Calculations on O trapped at a vacancy of Si in NiSi2 [Fm-3m] (O next to 1 Si and 2 Ni, including the vacancy's formation, O taken from H2O with release of H2, removed Si referred to the pure element) with DFT-r2SCAN (remark: not checked against measurements) yield a solution energy (without zero-point energy) of 1.49 eV and a solution energy (with zero-point energy) of 1.26 eV.
Calculations on tin on the tantalum site in tantalum(III) nitride [P-6m2] with DFT-r2SCAN (remark: not checked against measurements) yield a solution energy (against bulk Sn and bulk Ta) of 5.38 eV.
With DFT-r2SCAN, we obtain for Ga interstitial in a-HfO2 (q = 0, ensemble mean over amorphous models, lowest-energy site in each) (remark: not checked against measurements; a learned potential made the glass; charge or spin leaves the guest in some cells; the glass settled further in some cells) a solution energy (against bulk Ga) of 2.14 eV and a solution energy (against a free Ga atom) of -0.70 eV.
Calculations on N bound to the P vacancy in molybdenum monophosphide [P-6m2] (N adjacent to 6 Mo, relative to the defect-free crystal and gas-phase N2, pure P as reservoir for the removed P) with DFT-r2SCAN (remark: not checked against measurements) yield a solution energy (without zero-point energy) of 2.15 eV and a solution energy (with zero-point energy) of 2.13 eV.
With DFT-r2SCAN, we obtain for tin on the silicon site in trinickel silicide [Pm-3m] (remark: not checked against measurements) a solution energy (against bulk Sn and bulk Si) of 1.60 eV.
Calculations on platinum on the silicon site in titanium disilicide [Cmcm] (most favorable crystallographically distinct site) with PBEsol on r²SCAN geometries (remark: not checked against measurements) yield a solution energy (against bulk Pt and bulk Si) of -0.76 eV.
Calculations on antimony on the aluminum site in AlCTa2 [P6_3/mmc] with optB86b-vdW on r²SCAN geometries (remark: not checked against measurements) yield a solution energy (against bulk Sb and bulk Al) of 0.90 eV.